Computed values

clean TiN(100) surface with an adsorbed Ta_6 cluster, lowest form found, unreacted with the surface; RPBE (remark: the same calculation in r2SCAN+rVV10 missed its lab check; a larger cell may hold a lower, longer shape; the program warned about an electronic state); energy to detach one atom as an isolated adatom: 2.85 eV
supported Sn_5 cluster on hydroxylated α-Al<sub>2</sub>O<sub>3</sub>(0001) at a bridging-OH density of 15.3 nm⁻², lowest form found, unreacted with the surface; rev-vdW-DF2 (remark: the same calculation in r2SCAN+rVV10 missed its lab check; may include a change of the surface itself); energy to detach one atom as an isolated adatom: 1.58 eV
a 3-atom W cluster on Al(111), lowest form found, unreacted with the surface; GGA-PBEsol (remark: the same calculation in r2SCAN+rVV10 missed its lab check; includes a reaction with the surface); energy to detach one atom as an isolated adatom: 2.62 eV
Rh_4 on clean α-MoO<sub>3</sub>(010), lowest form found, unreacted with the surface; r2SCAN+rVV10 (remark: this method missed its lab check; may include a change of the surface itself; an atom lies within the surface); energy to detach one atom as an isolated adatom: 0.76 eV